Q: What does r2SCAN give for C diffusion in bulk fcc Au (remark: this method missed its lab check)?
A: The energy of the substitutional C above the most stable state of C there is 0.67 eV and the energy of the interstitial C above the most stable state of C there is 0.00 eV.

Q: What does r2SCAN give for the (112̄1) twin boundary of WC-structure TaN doped with F on an interstitial site (one solute atom per 0.66 nm²) (remark: not checked against measurements)?
A: The segregation energy from an interstitial site in bulk TaN (negative if bound) (most stable site) is -1.11 eV.

Q: What does r2SCAN+rVV10 give for a Cl atom (in Cl5Si2; bonded to Si, and to Cu of the surface; Cl-Si 2.17 Å, Cl-surface Cu 2.55 Å) of reacted Si2Cl6 (split into Cl5Si2 (on Cu) and Cl (on Cu)) on clean Cu(100) (coverage 0.99 per nm²) (remark: other products may be lower)?
A: The height above the adsorbate-free surface's top heavy atom is 2.6 Å.

Q: What does rev-vdW-DF2//r2SCAN+rVV10 give for Cl-covered ZrN(100) at a coverage of 7.2 Cl atoms/nm², starting from the clean surface (0.84 nm² cell)?
A: The work function is 5.93 eV and the change in work function from the unmodified surface is 3.21 eV.

Task: estimate the DD-r2SCAN result for the N interstitial in beta-SiC (net spin 1 μB at charge +2 and 0 μB at charge +1) (remark: the spin is unsure; a lower electronic state was found).
Answer: transition level above valence band (+2/+1) 0.56 eV and transition level below conduction band (+2/+1) 2.04 eV

Task: estimate the ωB97M-V//ωB97X-D3(BJ) result for the gas-phase reaction SiHCl₃ + HBr → SiHBrCl₂ + HCl.
Answer: Eckart tunneling factor at the highest transition state (100 °C) 1.1, Eckart tunneling factor at the highest transition state (200 °C) 1.1, Eckart tunneling factor at the highest transition state (300 °C) 1 and Eckart tunneling factor at the highest transition state (400 °C) 1

Q: What does PBEsol give for Ga on Pt's site at the 1/2⟨110⟩ 60° dislocation in Pt in Fm-3m (Burgers vector 1/2⟨110⟩, line along ⟨110⟩, glide plane (111), one defect per 8.3 Å of line)?
A: The distance from Ga to its nearest atom (at the core) is 2.54 Å, the Löwdin charge of Ga (at the core) is -0.66 e, the distance of its best site from the core's centre is 2.2 Å and the excess Voronoi volume of its best site in the clean core is 7.7 %.

Q: What does optB88-vdW//rev-vdW-DF2 give for HI adsorbed on Rh(111) precovered with 6.0 Cl per nm² (1.01 nm² cell) (remark: the same calculation in rev-vdW-DF2 missed its lab check on clean surfaces)?
A: The adsorption energy (negative if bound) is -0.83 eV.

Q: What does PBEsol give for polar Pca2₁ ZrO₂ with cation-site La and anion-site H fractions of 6.25% and 3.12% respectively (stress-free, one quasi-random Zr30La2O62H2 cell, uniform polarization reversal with oxygen crossing the cation planes, through Pbcm) (remark: not checked against measurements)?
A: The switching barrier is 128.4 meV per formula unit, the energy of the reversed state relative to the start, with the dopants left in place is -0.1 meV per formula unit and the spontaneous polarization (half the charge switched along c) is 65.4 μC/cm².

Q: What does HSE06 ΔSCF on r2SCAN+rVV10 geometries give for an I atom (in I3Si; bonded to Si; one of 3 alike) of the adsorbed product of the step N-H* + SiI4 → N-SiI3* + HI on NH₂- and NH-covered beta-phase Si₃N₄(0001) (6.0 and 6.0 per nm², respectively) (coverage 0.67 per nm²) (remark: not checked against measurements; the product may have lower forms)?
A: The core-level I 3d5/2 binding-energy shift (relative to I bonded to Si in gaseous SiI4) is -1.92 eV.

Task: estimate the r2SCAN+rVV10//rev-vdW-DF2 result for Ni(CH2CHCH2)Cp adsorbed on Ni-terminated δ-Ni2Si(100) (axes b < a < c) precovered with 2.9 N(CH3)2 per nm² (1.05 nm² cell) (remark: the same calculation in rev-vdW-DF2 missed its lab check on clean surfaces).
Answer: formation energy (against Ni(CH2CHCH2)Cp(g)) -1.60 eV

Q: What does ωB97M-V//r2SCAN+rVV10 give for a neutral As atom on N's site in bare GaN(112̄0) surface (1.14 nm² cell) (remark: r2SCAN+rVV10 missed its lab check)?
A: The segregation energy from the fifth atomic layer to the top atomic layer (negative if favourable) is -3.53 eV, the segregation energy from the fifth atomic layer to the second atomic layer (negative if favourable) is -0.53 eV, the segregation energy from the fifth atomic layer to the third atomic layer (negative if favourable) is -0.31 eV and the segregation energy from the fifth atomic layer to the fourth atomic layer (negative if favourable) is -0.07 eV.

Q: What does BEEF-vdW on rev-vdW-DF2 geometries give for an ordered monolayer of the phosphonic acid C11H23O3P (R-PO(OH)2 → RPO3H* + ½ H2, R = undec-10-enyl) on pristine (110) face of RuAl (3.99 molecules per nm², 1 per cell) (remark: not checked against measurements; r2SCAN+rVV10's magnetism here may be an artefact)?
A: The reaction energy per molecule (from the uncoated surface and the gas, negative if favourable) is -2.01 eV and the work function of the uncoated surface is 4.90 eV.

Task: estimate the HSE06 result for Zn-site Mn in ZnO (charge 0, spin 5/2, about C3v symmetry, nucleus: O with 4 Zn at 1.97 to 1.99 Å, 3.21 Å from the atom with the most spin).
Answer: principal ¹⁷O hyperfine value (smallest in size) -0.20 MHz, principal ¹⁷O hyperfine value (middle in size) -0.20 MHz, principal ¹⁷O hyperfine value (largest in size) -1.37 MHz and core-polarization part of the isotropic ¹⁷O hyperfine coupling 0.05 MHz

Task: estimate the r2SCAN result for cleavage on the (110) plane of CuAl2 in I4/mcm (C16 structure, cut between atomic planes 1.35 Å apart, with 1 Al per cell outermost on one side and 2 Al per cell on the other).
Answer: rigid separation energy (at a rigid opening of 1.05 Å) 1.473 J/m², rigid separation energy (at a rigid opening of 1.4 Å) 1.852 J/m², rigid separation energy (at a rigid opening of 1.9 Å) 2.154 J/m², rigid separation energy (at a rigid opening of 2.6 Å) 2.357 J/m², rigid separation energy (at a rigid opening of 3.6 Å) 2.476 J/m² and rigid separation energy (rigidly separated, far apart) 2.521 J/m²

Task: estimate the TASK on r2SCAN geometries result for hexagonal InN (P63mc) with S substituting for 6.25% of the N atoms (2.0×10²¹ cm⁻³) (periodic array of neutral dopants, at the undoped r2SCAN lattice, no spin-orbit coupling) (remark: not checked against measurements).
Answer: shift of the valence band edge on doping (aligned at the host's cores) -0.080 eV, spectral weight kept by the valence band edge 92 %, share of the valence band edge on S 1.2 %, shift of the conduction band edge on doping (aligned at the host's cores) -0.089 eV, spectral weight kept by the conduction band edge 95 % and share of the conduction band edge on S 1.6 %

Q: What does r2SCAN give for Li on Mg's site next to Ti on Mg's site in MgO in Fm-3m (in its lowest form at each charge) (remark: the supercell may bias an open shell's anisotropy; not checked against measurements)?
A: The lowest principal value of the elastic dipole (positive if it expands the crystal) (charge -1, Fermi level at the valence band top) is 2.9 eV, the middle principal value of the elastic dipole (positive if it expands the crystal) (charge -1, Fermi level at the valence band top) is 3.3 eV and the highest principal value of the elastic dipole (positive if it expands the crystal) (charge -1, Fermi level at the valence band top) is 5.4 eV.

Q: What does r2SCAN give for an extra Pd atom in amorphous Ru37Ta37N26 (relaxed from the largest voids, mean over sites) (remark: a learned potential made the glass)?
A: The Bader charge of Pd (at rest) is -0.70 e, the Bader volume of Pd (at rest) is 17.5 Å³, the magnetic moment of Pd (at rest) is 0 μB and the distance from Pd to its nearest atom (at rest) is 2.40 Å.

Q: What does r2SCAN give for the Pt interstitial in hexagonal GeO₂ (in the lowest form on its migration path) (remark: a rival form or path lies close; energies and stresses disagree on it; not checked against measurements)?
A: The relaxation volume (charge 0) is 19.8 Å³.

Task: estimate the rev-vdW-DF2 on r2SCAN+rVV10 geometries result for the reaction B-O + H2 → B-H + H-O of one molecule with one B-O bond in borosilicate glass with a 4:15 molar ratio of boron to silicon (model composition Si₃₀B₈O₇₂) (at one 1.36 Å bond picked as typical, with the attacked B bonded to 3 O, and the leaving O to 1 B and 1 Si at an angle of 125° to the bond) (remark: the same calculation in r2SCAN+rVV10 missed its lab check on reaction energies; the glass is a bond-switching model; the attacked bond doesn't fully break).
Answer: reaction energy (from the free gas and the empty glass, negative if favourable) 0.88 eV

Task: estimate the rev-vdW-DF2 result for an ordered monolayer of the phosphonic acid C12H27O3P (R-PO(OH)2 → RPO3H* + H*, R = dodecyl, H* on a surface anion) on pristine (101̄0) face of GaN (3.04 molecules per nm², 1 per cell) (remark: protons moved, so the layer isn't quite the equation's product).
Answer: number of gauche bonds in the tails 0 per cell, mean number of bonds to the surface 2 per molecule and mean bond length from the molecule's O to the surface's Ga 1.85 Å

Task: estimate the PBEsol result for a 4-atom Co cluster on the bare α-MoO₃(010) surface (lowest form found, unreacted with the surface) (remark: the same calculation in r2SCAN+rVV10 missed its lab check; an atom lies within the surface; may include a change of the surface itself; includes the cost of raising sunken adatoms to the surface; the flat form isn't level).
Answer: binding energy per atom against isolated adatoms (positive if bound) -0.47 eV and energy to detach one atom as an isolated adatom -0.39 eV

Q: What does LDA give for layered hexagonal (held flat) AlN with Mg on 8.33% of the cation sites and Zr on 8.33% of the cation sites (clamped to the wurtzite phase's (0001) plane at -1% biaxial strain, one quasi-random Al40Mg4Zr4N48 cell) (remark: the same calculation in HSE06 missed its lab check)?
A: The calculated band gap (counting any defect levels) is 1.6 eV.

Q: What does LAK on r2SCAN geometries give for an In atom (bonded to 5 O; to 6 O without the defect; 3.92 Å from the defect) at an O vacancy holding one H (charge +1; as H on metal; the missing O was bonded to 3 In and 1 Zn; nearest metals In at 1.9 Å, In at 2.3 Å, In at 2.3 Å, Zn at 2.7 Å and In at 3.3 Å) in amorphous InZnO_x (In/Zn = 2/1) (remark: such values missed their lab check, which had only other elements; a learned potential made the glass)?
A: The quadrupole coupling C_Q of ¹¹⁵In is -280 MHz.

Q: What does harmonic transition-state theory on optB88-vdW//rev-vdW-DF2 give for (CH₃)₂NNH₂* → CH₃N(CH₂)NH₂* + H* on Mo(110) precovered with 8.0 Cl/nm² (1.12 nm² cell) (remark: the same calculation in rev-vdW-DF2 missed its lab check on clean surfaces' barriers; the barrier may be too high, as the path starts above the reactants' lowest state; may be too fast, as any rise to the separated fragments isn't counted)?
A: The log10 of the reaction probability per collision from the gas (300 °C, if the layer doesn't block it) is -10.6.

Task: estimate the RPBE//r2SCAN+rVV10 result for the reaction Y* + 3 F* + 2 SiI4(g) → Y vacancy + YFI2(g) + 2 SiFI3(g) at a top Y atom (originally bonded to 3 O and 3 F) on F-terminated bixbyite Y₂O₃(111) (3.1 F nm⁻²) (1.94 nm² cell) (remark: r2SCAN+rVV10 missed its lab check on which materials etch).
Answer: overall reaction energy per atom removed 5.38 eV

Task: estimate the r2SCAN result for migration of the Ar interstitial in cubic ScAl in Pm3̄m, no. 221 (at the highest saddle for diffusion in three dimensions, Ar next to 4 Sc and 3 Al, host Sc/Al displaced off the lattice sites).
Answer: vibrational energy ħω of Ar in the fixed host (lower of two modes across the path) 26 meV and vibrational energy ħω of Ar in the fixed host (higher of two modes across the path) 44 meV

Q: What does r2SCAN+rVV10 give for Fe_2 cluster on TiN(111) with F at 100% of the next-layer N sites (lowest form found, unreacted with the surface) (remark: this method missed its lab check; rests on an intact structure that is metastable against reacting with the surface; an idealized termination)?
A: The binding energy per atom against isolated adatoms (positive if bound) is 0.61 eV, the energy to detach one atom as an isolated adatom is 1.21 eV, the energy per atom relative to the bulk metal is 3.70 eV and the binding energy per atom against free atoms (positive if bound) is 1.19 eV.

Task: estimate the HSE06-D3(BJ)//r2SCAN+rVV10 result for the reaction SiHCl3(g) → SiCl3* + H* (dissociative adsorption) at two top atoms that face each other across a trough (bare Si and bare Si) on otherwise H-covered Si(110) (1.25 nm² cell) (remark: not checked against measurements).
Answer: adsorption energy before reaction (negative if bound) -0.51 eV and reaction energy (from the separated reactants to the product) -2.54 eV

Q: What does r2SCAN give for interstitial H near the interface of amorphous HfO2 on amorphous SiO2 (1.8 Å into the amorphous HfO2 from interface 1, bonded to 1 O at charge +1, bonded to 2 Hf at charge -1) (remark: one site in one model; the H stays a proton, with its electrons on the stack's own atoms; not converged with the cell's size; its depth differs with its charge; the same calculation in HSE06 missed its lab check)?
A: The effective correlation energy U (charge 0) is -1.90 eV.

Q: What does HSE06 on r2SCAN geometries give for an O atom (bonded to 4 In at 2.15 to 2.23 Å) in amorphous In2O3 (defect-free, quenched sample 6) (remark: such values missed their lab check; a learned potential made the glass)?
A: The quadrupole coupling C_Q of ¹⁷O is 1.36 MHz.

Task: estimate the rev-vdW-DF2 result for the band of the bend of OH bonded to two Hf (mixed with the bend of OH bonded to three Hf; the 4th highest in wavenumber of 4 such; one mode per cell) at the reacting site after the step O-H* + HfCl4 → O-HfCl3* + HCl on hydroxylated monoclinic HfO₂(001) slab carrying 7.6 bridging OH groups per square nanometer (1.1 nm² cell) (remark: not checked against measurements; the product may have lower forms; less sure, as it couples to atoms that were held).
Answer: infrared intensity (per cell, field normal to the surface) 19 km/mol